Simulation summary

compound	space group	method	B_0 [GPa]
tetragonal SnSi5 (tin silicide)	I-4m2	DFT (PBEsol)	82
Sc3YIn2Al3N9	P31m	PET-OMAD-S (machine-learned potential)	200
rhombohedral Cd8S3Se4Te	R3m	Stillinger-Weber (force field)	55
monoclinic HfTa2W3C6 (hafnium tantalum tungsten carbide)	Pm	PET-OMat-S (machine-learned potential)	313